Calculations on aluminum niobate (#65) (uniaxial [001] strain of +3%) with PBE (remark: without LO-TO splitting) yield a highest-frequency Γ mode without LO–TO splitting of 802 cm-1.
With PBEsol, we obtain for indium gallium phosphide (In₂GaP₃) (#44) (uniaxial [010] strain of -1.6%) (remark: without LO-TO splitting) a highest-frequency Γ mode without LO–TO splitting of 366 cm-1.
Calculations on indium gallium aluminum antimonide (InGaAlSb₃) (#186) with PBEsol (remark: without LO-TO splitting) yield a highest-frequency Γ mode without LO–TO splitting of 310 cm-1.
Calculations on nickel hafnium manganese oxide (Ni₂HfMnO₆) (#146) with PET-OMat-S (machine-learned potential) (remark: not the ground state; without LO-TO splitting) yield a highest-frequency Γ mode without LO–TO splitting of 655 cm-1.